We ran r²SCAN on a B-for-Mg substitution (BMg) in MgO (charge +1, C3v symmetry, local vibrational mode: the 3rd highest of 3) and found that its share of the mode's kinetic energy (on the defect's B) is 0.55, its share of the mode's kinetic energy (on an O 1.41 Å from the defect's B, the highest in share of 3 such) is 0.09, its share of the mode's kinetic energy (on an O 1.41 Å from the defect's B, the 2nd highest in share of 3 such) is 0.08, its share of the mode's kinetic energy (on an O 1.41 Å from the defect's B, the 3rd highest in share of 3 such) is 0.08 and its angle of the motion from a ⟨111⟩ direction (for the defect's B) is 0 degrees.